According to PBEsol, zinc-blende aluminium antimonide ([111] axis strained by +1%, remaining dimensions unchanged) has a hole conductivity effective mass (directional harmonic mean) of 0.171 m₀, an E(ε) − E(0) of 0.897 meV/atom and an axial stress under uniaxial loading (tensile positive) of 1.012 GPa. When unstrained AlSb (F-43m) is measured, the hole mass is 0.4 m_e.
At the PBEsol level, Al₂As₄InSc in #156 ((0001) in-plane biaxial strain of +1.5%) shows a hole conductivity effective mass (directional harmonic mean) of 0.318 m₀.